First-principles data

| Crystal | Symmetry | Case | Method | Remark | Electron band mass [m₀] |
|---|---|---|---|---|---|
| SnZrPb2O6 | Amm2 | - | PBE | - | 0.32 |
| ZrSiO4 | P2/c | - | PBE | - | 1.68 |
| Al2GaInP4 | R3m | - | LDA | doubtful | 0.36 |
| Hf3S4Se2 | - | 2D sheet, uniaxially strained in-plane by +1%, normal to a shortest lattice vector | LDA | doubtful | 0.41 |
| NbTaLi2O6 | R3 | uniaxially strained by -3% along [0001] | PBEsol | doubtful | 1.34 |
| BiKO2 | R-3m | at p = 7.5 GPa | r2SCAN | - | 0.35 |
| tetragonal K2SnCl6 | P4/mnc | - | rSCAN | - | 0.63 |
| Ba4PbSn5O15 | P4/mmm | - | r2SCAN | - | 0.22 |